an O vacancy with 2 N in place of 2 O beside it near the interface of amorphous SiO2 on amorphous InGaZnO4, 3.3 Å into the amorphous InGaZnO4 from interface 1 | TASK (remark: one site in one model; a metastable level in HSE06; the glass itself may hold the carrier; includes a wider rearrangement of the stack; the same calculation in HSE06 missed its lab check) | (+3/+2) charge transition level above the VBM of amorphous InGaZnO4: 2.21 eV | (+2/+1) charge transition level above the VBM of amorphous InGaZnO4: 0.54 eV